First-principles data

With r2SCAN, we obtain for Sr₃SnO₄ (No. 186) a heat of formation of -2.52 eV atom⁻¹. Calculations on RaBa₄CaIn₄NOF₂₅ (No. 6) with r2SCAN yield a heat of formation of -3.26 eV atom⁻¹.